Simulation summary

We ran RPBE//r2SCAN+rVV10 on the etch step (*O)SiF3 + FNO(g) → *ONO + SiF4(g) (FNO breaking the last Si-O back bond; once the site has reacted with 1 HF) on α-quartz SiO2(0001) with 9.7 F per nm² (1.44 nm² cell) (remark: r2SCAN+rVV10 missed its lab check on barriers; a lower path may exist) and found that its energy barrier from the adsorbed reactants to the transition state is 1.76 eV, its saddle-point energy relative to the separated-reactant asymptote is 1.85 eV, its reverse barrier height measured from the adsorbed product state is 1.74 eV and its overall activation energy (maximum energy rise from any state to any later state, desorption included) is 1.85 eV.
We ran RPBE//r2SCAN+rVV10 on the etch step *ReF5 + *F → ReF6(g) (the Re is an adatom, and takes F from the terrace) on Re(0001) with a terrace F coverage of 8.6 nm⁻² (A = 1.05 nm² per surface cell) (remark: not checked against measurements) and found that its ΔE‡ is 1.38 eV and its E_a,rev (from the adsorbed products) is 0.02 eV.